DFT results

Task: estimate the r2SCAN on HSE06 geometries result for Hg_{Ti} in tetragonal SrTiO3 (defect charge -1, electron spin 1/2, point symmetry ~C1) (remark: this charge is never the stable one; some of the distortion may be the host's own).
Answer: net spin magnetization summed over all Hg sites 0.26 electrons, net spin magnetization summed over all O sites 0.71 electrons, net spin magnetization summed over all Sr sites -0.01 electrons and net spin magnetization summed over all Ti sites 0.05 electrons